When Nb6AlPb (P4/nmm) is calculated with r2SCAN meta-GGA, the density ρ is 8.46 g/cm^3, the E_coh is 5.67 eV per atom and the electronic density of states at the Fermi level N(EF) is 0.762 per eV per atom. When NaLuP₂S₆ (C2, monoclinic) is calculated with r2SCAN+rVV10, the density ρ is 3.26 g/cm^3, the energy relative to competing phases is 22 meV atom⁻¹ and the E_coh is 4.15 eV per atom. We ran r2SCAN meta-GGA on tantalum digermanide (Pnma, orthorhombic) and found that its density ρ is 10.72 g/cm^3, its energy relative to competing phases is 74 meV atom⁻¹, its E_coh is 5.39 eV per atom and its electronic density of states at the Fermi level N(EF) is 0.40 per eV per atom. Experimentally, TaGe2 (CrSi2 type, P6222) has a density of 11.28 g/cm³ (pycnometric). We ran r2SCAN meta-GGA on LuUO4 (P4/mmm) and found that its density ρ is 10.72 g/cm^3, its energy relative to competing phases is 38 meV atom⁻¹ and its E_coh is 7.26 eV per atom. When Zr₈TiNbZn₂Sb₄ (I4̄2m, tetragonal) is calculated with r2SCAN meta-GGA, the density ρ is 7.50 g/cm^3, the energy relative to competing phases is 1 meV atom⁻¹, the E_coh is 5.01 eV per atom and the electronic density of states at the Fermi level N(EF) is 0.67 per eV per atom. We ran r2SCAN meta-GGA on Cs₂Cu₆S₅ (I4/mmm, tetragonal) and found that its density ρ is 5.18 g/cm^3, its energy relative to competing phases is 16 meV atom⁻¹, its E_coh is 3.64 eV per atom and its electronic density of states at the Fermi level N(EF) is 0.51 per eV per atom. We ran r2SCAN+rVV10 on Bi₁₅MoAs₈S₁₂ (P3m1, trigonal) and found that its density ρ is 7.47 g/cm^3, its energy relative to competing phases is 112 meV atom⁻¹ and its E_coh is 3.13 eV per atom. We ran r2SCAN+rVV10 on BaHf2SnS6 (P21/m) and found that its density ρ is 5.69 g/cm^3, its energy relative to competing phases is 32 meV atom⁻¹ and its E_coh is 5.45 eV per atom. When Th₇Mo₂O₁₆ (I4/mmm, tetragonal) is calculated with r2SCAN meta-GGA, the density ρ is 9.50 g/cm^3 and the E_coh is 7.61 eV per atom. We ran r2SCAN meta-GGA on Ir₃Pt₁₉Cu₂Si₁₂ (P4̄2m, tetragonal) and found that its density ρ is 14.45 g/cm^3. We ran r2SCAN meta-GGA on YMn₇Co₁₆Al₈ (Fm3̄m, cubic) and found that its density ρ is 7.05 g/cm^3, its energy relative to competing phases is 60 meV atom⁻¹, its E_coh is 4.40 eV per atom and its electronic density of states at the Fermi level N(EF) is 0.35 per eV per atom. When NbPtAl (Cmcm, orthorhombic) is calculated with r2SCAN meta-GGA, the density ρ is 11.10 g/cm^3, the energy relative to competing phases is 38 meV atom⁻¹, the E_coh is 6.01 eV per atom and the electronic density of states at the Fermi level N(EF) is 0.54 per eV per atom. When Li4Sr3CaGa2Al2N8 (P-1) is calculated with r2SCAN meta-GGA, the density ρ is 4.21 g/cm^3 and the E_coh is 4.18 eV per atom. When Zn₃Sn₂Ge₅P₆ (I4̄3m, cubic) is calculated with r2SCAN meta-GGA, the density ρ is 4.63 g/cm^3, the energy relative to competing phases is 17 meV atom⁻¹ and the E_coh is 3.37 eV per atom. We ran r2SCAN meta-GGA on Lu₃YO₆ (Ia3̄, cubic) and found that its density ρ is 8.27 g/cm^3, its energy relative to competing phases is 1 meV atom⁻¹ and its E_coh is 7.23 eV per atom. When Mo₃Ga₂N₂ (P6̄m2, hexagonal) is calculated with r2SCAN meta-GGA, the density ρ is 8.58 g/cm^3, the energy relative to competing phases is 105 meV atom⁻¹, the E_coh is 4.92 eV per atom and the electronic density of states at the Fermi level N(EF) is 0.59 per eV per atom. We ran r2SCAN+rVV10 on Pr₂SeS₂ (I4̄2d, tetragonal) and found that its density ρ is 5.63 g/cm^3 and its energy relative to competing phases is 40 meV atom⁻¹. We ran r2SCAN meta-GGA on Sc₃Zr₃Ni₂H (Cm, monoclinic) and found that its density ρ is 5.37 g/cm^3, its E_coh is 4.84 eV per atom and its electronic density of states at the Fermi level N(EF) is 0.818 per eV per atom. We ran r2SCAN meta-GGA on Mg2Sc2Zr6C3N7 (P-3m1) and found that its density ρ is 5.44 g/cm^3, its energy relative to competing phases is 52 meV atom⁻¹, its E_coh is 6.65 eV per atom and its electronic density of states at the Fermi level N(EF) is 0.07 per eV per atom. When CsLaTi₂O₆ (Pm3̄m, cubic) is calculated with r2SCAN+rVV10, the density ρ is 6.16 g/cm^3, the energy relative to competing phases is 107 meV atom⁻¹ and the E_coh is 6.45 eV per atom. We ran r2SCAN+rVV10 on CsYSe₂ (R3̄m, rhombohedral) and found that its density ρ is 4.93 g/cm^3, its energy relative to competing phases is -88 meV atom⁻¹ and its E_coh is 4.68 eV per atom. When KBa31Ti7PN32 (P1) is calculated with r2SCANh, the density ρ is 5.63 g/cm^3 and the energy relative to competing phases is 58 meV atom⁻¹. We ran r2SCAN meta-GGA on CaCuAl (Imma) and found that its density ρ is 3.82 g/cm^3, its energy relative to competing phases is 35 meV atom⁻¹, its E_coh is 3.45 eV per atom and its electronic density of states at the Fermi level N(EF) is 0.40 per eV per atom. We ran r2SCAN meta-GGA on BeZn₂Si₃As₆ (Fdd2, orthorhombic) and found that its density ρ is 4.53 g/cm^3, its energy relative to competing phases is 8 meV atom⁻¹ and its E_coh is 3.44 eV per atom. We ran r2SCAN meta-GGA on Sm3NiAlO7 (P63) and found that its density ρ is 7.10 g/cm^3 and its energy relative to competing phases is 36 meV atom⁻¹. When K₃MoO₅ (P3m1, trigonal) is calculated with r2SCAN+U, the density ρ is 2.85 g/cm^3 and the energy relative to competing phases is 16 meV atom⁻¹. When Cu₂Al₂HTe₄ (C2, monoclinic) (spin polarization neglected) is calculated with r2SCAN+rVV10, the density ρ is 5.38 g/cm^3, the E_coh is 3.33 eV per atom and the electronic density of states at the Fermi level N(EF) is 0.501 per eV per atom. When trinickel silicide (P6₃/mmc, hexagonal) is calculated with r2SCAN meta-GGA, the density ρ is 8.13 g/cm^3, the energy relative to competing phases is 31 meV atom⁻¹, the E_coh is 5.06 eV per atom and the electronic density of states at the Fermi level N(EF) is 0.49 per eV per atom. In experiments on Ni3Si (cubic, Pm-3m), the density is 7.9 g/cm³. We ran optB86b-vdW on Hf₃Te₂ (P4/mnc, tetragonal) and found that its density ρ is 10.12 g/cm^3, its energy relative to competing phases is 24 meV atom⁻¹ and its electronic density of states at the Fermi level N(EF) is 0.46 per eV per atom. We ran r2SCAN meta-GGA on NaDyO₂ (R3̄m, rhombohedral) and found that its density ρ is 6.58 g/cm^3 and its energy relative to competing phases is 11 meV atom⁻¹. When YZrRe₂Os₂ (P3m1, trigonal) is calculated with r2SCAN meta-GGA, the density ρ is 14.65 g/cm^3, the energy relative to competing phases is 24 meV atom⁻¹, the E_coh is 7.21 eV per atom and the electronic density of states at the Fermi level N(EF) is 0.92 per eV per atom. We ran r2SCAN meta-GGA on BeCN₂ (Cmc2₁, orthorhombic) and found that its density ρ is 2.69 g/cm^3, its energy relative to competing phases is -86 meV atom⁻¹ and its E_coh is 5.83 eV per atom.